Calculated properties

[ωB97M-V//ωB97X-D3(BJ)] F-loss channel forming SnH⁻ in DEA to gaseous SnHF (remark: not checked against measurements): thermochemical reaction threshold ΔE(0 K) = 3.84 eV
[B2GP-PLYP-D3(BJ)//ωB97X-D3(BJ)] the gas-phase dissociative electron attachment e⁻ + Si(CF3)Cl → SiCl + CF3⁻ (remark: not checked against measurements): thermochemical reaction threshold ΔE(0 K) = 1.18 eV
[ωB97M-V//ωB97X-D3(BJ)] the gas-phase dissociative ionization e⁻ + ZnCl(dmae) → Zn(dmae) + Cl⁺ + 2 e⁻, dmae: 2-dimethylaminoethoxo (remark: not checked against measurements): thermochemical reaction threshold ΔE(0 K) = 17.73 eV
[B2GP-PLYP-D3(BJ)//ωB97X-D3(BJ)] gas-phase dissociative electron attachment e⁻ + SnMeEt → SnEt⁻ + CH3 (remark: not checked against measurements): thermochemical reaction threshold ΔE(0 K) = 1.43 eV
[CCSD(T)//ωB97X-D3(BJ)] gas-phase ion-pair formation e⁻ + NHEt → MeCH=NH⁺ + H⁻ + e⁻, parent molecule: ethylaminyl radical (remark: not checked against measurements): thermochemical reaction threshold ΔE(0 K) = 9.87 eV
[B2GP-PLYP-D3(BJ)//ωB97X-D3(BJ)] gas-phase dissociative ionization e⁻ + SiMeBr → SiMe⁺ + Br + 2 e⁻ (remark: not checked against measurements): thermochemical reaction threshold ΔE(0 K) = 10.76 eV
[B2GP-PLYP-D3(BJ)//ωB97X-D3(BJ)] gas-phase dissociative ionization e⁻ + Ru(CO)3(tBu-dad) → Ru(CO)2(tBu-dad)⁺ + CO + 2 e⁻, tBu-dad: 1,4-di-tert-butyl-1,4-diazabutadiene (remark: not checked against measurements; spin-contaminated): thermochemical reaction threshold ΔE(0 K) = 7.28 eV
[B2GP-PLYP-D3(BJ)//ωB97X-D3(BJ)] dissociative ionization of gas-phase ZrCl(NH₂)₂ by electron impact to give Zr(NH₂)₂⁺ + Cl + 2e⁻ (remark: not checked against measurements): thermochemical reaction threshold ΔE(0 K) = 11.47 eV
[CCSD(T)//ωB97X-D3(BJ)] the gas-phase dissociative electron attachment e⁻ + InH3(NCMe) → InH2(NCMe) + H⁻, NCMe: acetonitrile (remark: not checked against measurements): thermochemical reaction threshold ΔE(0 K) = 2.43 eV
[ωB97M-V//ωB97X-D3(BJ)] dissociative electron capture by IrH(PF₃)₃ in the gas phase giving IrH(PF₃)₂ + PF₃⁻ (remark: not checked against measurements): thermochemical reaction threshold ΔE(0 K) = 2.52 eV
[r2SCAN-D4//ωB97X-D3(BJ)] polar dissociation of an isolated GeHFCl₂ molecule to GeFCl₂⁺ and H⁻ by electron impact (remark: not checked against measurements): thermochemical reaction threshold ΔE(0 K) = 11.56 eV
[PBE0-D3(BJ)//ωB97X-D3(BJ)] gas-phase dissociative ionization e⁻ + MgH(iPr) → Mg(iPr) + H⁺ + 2 e⁻ (remark: not checked against measurements): thermochemical reaction threshold ΔE(0 K) = 16.31 eV
[PBE0-D3(BJ)//ωB97X-D3(BJ)] polar dissociation of an isolated HN₃ molecule to NNN⁺ and H⁻ by electron impact, parent molecule: hydrazoic acid (remark: not checked against measurements): thermochemical reaction threshold ΔE(0 K) = 14.09 eV
[ωB97M-V//ωB97X-D3(BJ)] process TiCl₄(AsH₃)(g) + e⁻ → TiCl₃(AsH₃)(g) + Cl⁺(g) + 2e⁻ (remark: not checked against measurements): thermochemical reaction threshold ΔE(0 K) = 16.07 eV
[ωB97M-V//ωB97X-D3(BJ)] dissociative (e,2e) ionization of gas-phase Ru(N₂) to N₂⁺ and neutral Ru (remark: not checked against measurements; unsure, as CCSD(T) disagrees; an atom's spin-orbit lowering may be too small): thermochemical reaction threshold ΔE(0 K) = 16.54 eV
[r2SCAN-D4//ωB97X-D3(BJ)] gas-phase dissociative ionization e⁻ + TiCl2(OEt) → TiCl2 + OEt⁺ (rearranged) + 2 e⁻ (remark: not checked against measurements): thermochemical reaction threshold ΔE(0 K) = 11.01 eV